Calculated properties

SevenNet-l3i5 (machine-learned potential) predicts that tetragonal MoRuTaV (space group P4mm) has a shear modulus (Hill average) of 57.64 GPa, a Young's modulus (Hill average) of 161.0 GPa, an elastic constant C11 of 325.0 GPa, an elastic constant C12 of 239.3 GPa, an elastic constant C13 of 215.7 GPa and an elastic constant C33 of 343.0 GPa.
PBEsol predicts that hexagonal AuCuGa2O4 (space group P-6m2) has a shear modulus (Hill average) of 59.98 GPa, a Young's modulus (Hill average) of 161.2 GPa, an elastic constant C11 of 250.1 GPa, an elastic constant C12 of 95.83 GPa and an elastic constant C13 of 111.2 GPa.